Computed values

r2SCAN+rVV10 shifted to the HSE06 gap run on C14H16CuN2O6 (P21/c, #14) finished: onset of direct absorption at 1 per μm = 5.25 eV, theoretical onset above band gap = 1.07 eV, onset of direct absorption at 10 per μm = 5.84 eV, direct absorption at 589 nm = 0.00 per μm, efficiency of an ideal solar cell 0.5 μm thick by direct absorption = 0.0 %
r2SCAN shifted to the HSE06 gap run on CuMgAs2O7 (P21/c) finished: onset of direct absorption at 1 per μm = 4.32 eV, theoretical onset above band gap = 0.01 eV, onset of direct absorption at 10 per μm = 4.61 eV, direct absorption at 589 nm = 0.00 per μm, efficiency of an ideal solar cell 0.5 μm thick by direct absorption = 0.0 %
r2SCAN+U shifted to the HSE06 gap run on TlMnF4 (C2/c, #15) finished: onset of direct absorption at 1 per μm = 3.60 eV, theoretical onset above band gap = 0.03 eV, onset of direct absorption at 10 per μm = 3.69 eV, direct absorption at 589 nm = 0.00 per μm, efficiency of an ideal solar cell 0.5 μm thick by direct absorption = 0.9 %
r2SCAN+rVV10 shifted to the HSE06 gap run on C3H9NOSi (P21/c, #14) finished: onset of direct absorption at 1 per μm = 5.86 eV, theoretical onset above band gap = 0.03 eV, onset of direct absorption at 10 per μm = 5.95 eV, direct absorption at 589 nm = 0.00 per μm, efficiency of an ideal solar cell 0.5 μm thick by direct absorption = 0.0 %
r2SCAN+rVV10 shifted to the HSE06 gap run on Na2AgCdCl5 (Cmc21, #36) finished: onset of direct absorption at 1 per μm = 4.57 eV, theoretical onset above band gap = 0.54 eV, onset of direct absorption at 10 per μm = 5.51 eV, direct absorption at 589 nm = 0.00 per μm, efficiency of an ideal solar cell 0.5 μm thick by direct absorption = 0.0 %
r2SCAN shifted to the HSE06 gap run on AcAlH6 (R-3m, #166) finished: onset of direct absorption at 1 per μm = 4.48 eV, theoretical onset above band gap = 0.96 eV, onset of direct absorption at 10 per μm = 4.86 eV, direct absorption at 589 nm = 0.00 per μm, efficiency of an ideal solar cell 0.5 μm thick by direct absorption = 0.0 %
r2SCAN+U+rVV10 shifted to the HSE06 gap run on MnNpBr5 (C2/c, #15) finished: onset of direct absorption at 1 per μm = 3.67 eV, theoretical onset above band gap = 0.19 eV, onset of direct absorption at 10 per μm = 4.78 eV, direct absorption at 589 nm = 0.00 per μm, efficiency of an ideal solar cell 0.5 μm thick by direct absorption = 0.6 %
r2SCAN shifted to the HSE06 gap run on BaSrY4O8 (Pmc21) finished: onset of direct absorption at 1 per μm = 5.59 eV, theoretical onset above band gap = 0.61 eV, onset of direct absorption at 10 per μm = 6.48 eV, direct absorption at 589 nm = 0.00 per μm, efficiency of an ideal solar cell 0.5 μm thick by direct absorption = 0.0 %
r2SCAN shifted to the HSE06 gap run on Cs3BaPb2F9 (P-3m1, #164) finished: onset of direct absorption at 1 per μm = 5.12 eV, theoretical onset above band gap = 0.05 eV, onset of direct absorption at 10 per μm = 5.36 eV, direct absorption at 589 nm = 0.00 per μm, efficiency of an ideal solar cell 0.5 μm thick by direct absorption = 0.0 %
r2SCAN shifted to the HSE06 gap run on NaAl(SeO4)2 (C2/m) finished: onset of direct absorption at 1 per μm = 5.94 eV, theoretical onset above band gap = 0.60 eV, onset of direct absorption at 10 per μm = 6.70 eV, direct absorption at 589 nm = 0.00 per μm, efficiency of an ideal solar cell 0.5 μm thick by direct absorption = 0.0 %
r2SCAN shifted to the HSE06 gap run on NaLiRhF5 (C2/c, #15) finished: onset of direct absorption at 1 per μm = 4.23 eV, theoretical onset above band gap = 0.54 eV, onset of direct absorption at 10 per μm = 4.31 eV, direct absorption at 589 nm = 0.00 per μm, efficiency of an ideal solar cell 0.5 μm thick by direct absorption = 0.1 %
r2SCAN shifted to the HSE06 gap run on Li2HP3O9 (P1) finished: onset of direct absorption at 1 per μm = 8.58 eV, theoretical onset above band gap = 0.74 eV, onset of direct absorption at 10 per μm = 9.31 eV, direct absorption at 589 nm = 0.00 per μm, efficiency of an ideal solar cell 0.5 μm thick by direct absorption = 0.0 %
r2SCAN shifted to the HSE06 gap run on CdNp4O12 (P-1, #2) finished: onset of direct absorption at 1 per μm = 2.93 eV, theoretical onset above band gap = 0.02 eV, onset of direct absorption at 10 per μm = 3.10 eV, direct absorption at 589 nm = 0.00 per μm, efficiency of an ideal solar cell 0.5 μm thick by direct absorption = 5.3 %
r2SCAN+rVV10 shifted to the HSE06 gap run on C6H5NO5S (P-1, #2) finished: onset of direct absorption at 1 per μm = 4.81 eV, theoretical onset above band gap = 0.04 eV, onset of direct absorption at 10 per μm = 5.10 eV, direct absorption at 589 nm = 0.00 per μm, efficiency of an ideal solar cell 0.5 μm thick by direct absorption = 0.0 %
r2SCAN+U shifted to the HSE06 gap run on Cr2SnTeO8 (Cmmm) finished: onset of direct absorption at 1 per μm = 3.92 eV, theoretical onset above band gap = 1.16 eV, onset of direct absorption at 10 per μm = 4.86 eV, direct absorption at 589 nm = 0.00 per μm, efficiency of an ideal solar cell 0.5 μm thick by direct absorption = 0.7 %
r2SCAN+rVV10 shifted to the HSE06 gap run on C12H16N2O12 (P-1, #2) finished: onset of direct absorption at 1 per μm = 4.51 eV, theoretical onset above band gap = 0.06 eV, onset of direct absorption at 10 per μm = 5.51 eV, direct absorption at 589 nm = 0.00 per μm, efficiency of an ideal solar cell 0.5 μm thick by direct absorption = 0.0 %
r2SCAN shifted to the HSE06 gap run on KTaN2 (I-42d, #122) finished: onset of direct absorption at 1 per μm = 3.75 eV, theoretical onset above band gap = 0.07 eV, onset of direct absorption at 10 per μm = 4.00 eV, direct absorption at 589 nm = 0.00 per μm, efficiency of an ideal solar cell 0.5 μm thick by direct absorption = 0.4 %
r2SCAN+U+rVV10 shifted to the HSE06 gap run on (NH4)2MnCl4·2H2O (I-42m, #121) finished: onset of direct absorption at 1 per μm = 6.09 eV, theoretical onset above band gap = 0.87 eV, onset of direct absorption at 10 per μm = 6.84 eV, direct absorption at 589 nm = 0.00 per μm, efficiency of an ideal solar cell 0.5 μm thick by direct absorption = 0.0 %
r2SCAN+rVV10 shifted to the HSE06 gap run on C6H6N4 (P21/c, #14) finished: onset of direct absorption at 1 per μm = 4.63 eV, theoretical onset above band gap = 0.02 eV, onset of direct absorption at 10 per μm = 4.82 eV, direct absorption at 589 nm = 0.00 per μm, efficiency of an ideal solar cell 0.5 μm thick by direct absorption = 0.0 %
r2SCAN shifted to the HSE06 gap run on RbAgSeO4 (P63) finished: onset of direct absorption at 1 per μm = 4.25 eV, theoretical onset above band gap = 0.42 eV, onset of direct absorption at 10 per μm = 5.90 eV, direct absorption at 589 nm = 0.00 per μm, efficiency of an ideal solar cell 0.5 μm thick by direct absorption = 0.0 %
r2SCAN+rVV10 shifted to the HSE06 gap run on InPSe2S2 (C2, #5) finished: onset of direct absorption at 1 per μm = 3.18 eV, theoretical onset above band gap = 0.44 eV, onset of direct absorption at 10 per μm = 3.52 eV, direct absorption at 589 nm = 0.00 per μm, efficiency of an ideal solar cell 0.5 μm thick by direct absorption = 2.8 %
r2SCAN shifted to the HSE06 gap run on ZnAl10O16 (R3m, #160) finished: onset of direct absorption at 1 per μm = 6.59 eV, theoretical onset above band gap = 0.18 eV, onset of direct absorption at 10 per μm = 7.85 eV, direct absorption at 589 nm = 0.00 per μm, efficiency of an ideal solar cell 0.5 μm thick by direct absorption = 0.0 %
r2SCAN shifted to the HSE06 gap run on ZnAlON (Pmc21, #26) finished: onset of direct absorption at 1 per μm = 3.91 eV, theoretical onset above band gap = 0.46 eV, onset of direct absorption at 10 per μm = 4.68 eV, direct absorption at 589 nm = 0.00 per μm, efficiency of an ideal solar cell 0.5 μm thick by direct absorption = 0.1 %
r2SCAN shifted to the HSE06 gap run on Nd3AgSiS7 (P63) (remark: 4f levels left out) finished: onset of direct absorption at 1 per μm = 3.10 eV, theoretical onset above band gap = 0.49 eV, onset of direct absorption at 10 per μm = 3.71 eV, direct absorption at 589 nm = 0.00 per μm, efficiency of an ideal solar cell 0.5 μm thick by direct absorption = 3.8 %